Compound; Symmetry; experiment; Theory; Result
AgCd₂InSe₄; I-42m; -; r2SCAN+rVV10; "crystallographic density Dx 5.65 g/cm³; energy above the convex hull of competing phases 1 meV/atom; E_coh 3.01 eV per atom"
CuAlGeS₄; I-4; CuAlGeS4 (tetragonal): density 3.35 g/cm³ (directly measured density); r2SCAN meta-GGA; "crystallographic density Dx 3.39 g/cm³; energy above the convex hull of competing phases 0 meV/atom; E_coh 4.04 eV per atom"
Hf4ZrC5; I4/m; -; r2SCAN meta-GGA; "crystallographic density Dx 11.40 g/cm³; energy above the convex hull of competing phases 3 meV/atom; E_coh 7.99 eV per atom; D(EF) 0.12 per eV per atom"
Mn3Pt7; C2/m; -; r2SCAN meta-GGA; "crystallographic density Dx 17.00 g/cm³; energy above the convex hull of competing phases 21 meV/atom; E_coh 5.49 eV per atom; D(EF) 0.66 per eV per atom"
chalcopyrite CuGaTe₂; -; density 5.99 g/cm³ (chalcopyrite), cohesive energy 3.239 eV per atom (heat of atomization); r2SCAN meta-GGA; "crystallographic density Dx 5.90 g/cm³; energy above the convex hull of competing phases -36 meV/atom; E_coh 3.16 eV per atom"
YAsS; Pnma; -; r2SCAN+rVV10; "crystallographic density Dx 5.27 g/cm³; energy above the convex hull of competing phases -81 meV/atom; E_coh 5.33 eV per atom; D(EF) 0.01 per eV per atom"
Rb2SiS3; C2/m; -; r2SCAN meta-GGA; "crystallographic density Dx 2.72 g/cm³; energy above the convex hull of competing phases -39 meV/atom; E_coh 3.81 eV per atom"
Sc4TiN5; I4/mmm; -; r2SCAN meta-GGA; "crystallographic density Dx 4.52 g/cm³; energy above the convex hull of competing phases 15 meV/atom; E_coh 6.60 eV per atom; D(EF) 0.15 per eV per atom"
NaTe₂IO₈; C2/c; -; r2SCAN meta-GGA; "crystallographic density Dx 5.45 g/cm³; E_coh 3.38 eV per atom"
Ti₄TaN₅; I4/m; -; r2SCAN meta-GGA; "crystallographic density Dx 7.55 g/cm³; energy above the convex hull of competing phases 46 meV/atom; E_coh 6.84 eV per atom; D(EF) 0.40 per eV per atom"
Ni₃AlO₆; R3; -; r2SCAN meta-GGA; "crystallographic density Dx 5.61 g/cm³; E_coh 5.05 eV per atom; D(EF) 0.39 per eV per atom"
AuSbS; Pnma; -; r2SCAN+rVV10; "crystallographic density Dx 7.52 g/cm³; energy above the convex hull of competing phases 233 meV/atom; E_coh 3.18 eV per atom; D(EF) 0.08 per eV per atom"
Sr₂SiS₄; P2₁; Sr2SiS4 (monoclinic, P21/m): density 3.18 g/cm³ (direct density measurement); r2SCAN+rVV10; "crystallographic density Dx 3.26 g/cm³; energy above the convex hull of competing phases -65 meV/atom; E_coh 4.83 eV per atom"
Sr₆N₃I₂Br; P-3m1; -; r2SCAN meta-GGA; "crystallographic density Dx 4.76 g/cm³; energy above the convex hull of competing phases 2 meV/atom; E_coh 3.79 eV per atom"
NbNi₅Cu₂; I4/mmm; -; r2SCAN meta-GGA; "crystallographic density Dx 9.19 g/cm³; energy above the convex hull of competing phases 200 meV/atom; E_coh 4.61 eV per atom; D(EF) 0.72 per eV per atom"
NbSi₂; Cmcm; NbSi2 (hexagonal, P6222): density 5.6 g/cm³; r2SCAN meta-GGA; "crystallographic density Dx 5.50 g/cm³; energy above the convex hull of competing phases 136 meV/atom; E_coh 5.65 eV per atom; D(EF) 0.38 per eV per atom"
Ra₂Mn(OH)₆; P2₁/c; -; r2SCAN+U; "crystallographic density Dx 5.83 g/cm³; energy above the convex hull of competing phases -19 meV/atom"
Ca2Hf3O8; C2/m; -; r2SCAN meta-GGA; "crystallographic density Dx 6.75 g/cm³; energy above the convex hull of competing phases 62 meV/atom; E_coh 7.16 eV per atom"
KCdAs; P4/nmm; -; r2SCAN meta-GGA; "crystallographic density Dx 4.55 g/cm³; energy above the convex hull of competing phases -102 meV/atom; E_coh 2.16 eV per atom"
CaY2Ge4O12; P4/nbm; -; r2SCAN+rVV10; "crystallographic density Dx 4.59 g/cm³; energy above the convex hull of competing phases 66 meV/atom; E_coh 5.85 eV per atom"
La₃Ta₂N₆; I4/mmm; -; r2SCAN meta-GGA; "crystallographic density Dx 8.57 g/cm³; energy above the convex hull of competing phases -148 meV/atom; E_coh 6.76 eV per atom; D(EF) 0.16 per eV per atom"
Bi₂WO₆; Aea2; Bi2WO6 (Pca21): density 9.5 g/cm³; r2SCAN+rVV10; "crystallographic density Dx 9.46 g/cm³; energy above the convex hull of competing phases -49 meV/atom; E_coh 5.30 eV per atom"
NbPS; Immm; density 5.29 g/cm³ (powder); r2SCAN meta-GGA; "crystallographic density Dx 5.28 g/cm³; energy above the convex hull of competing phases 42 meV/atom; E_coh 5.22 eV per atom; D(EF) 0.46 per eV per atom"
Ta2PdAl3; P63/mmc; -; DFT (PBEsol); "crystallographic density Dx 9.98 g/cm³; energy above the convex hull of competing phases -30 meV/atom; D(EF) 0.26 per eV per atom"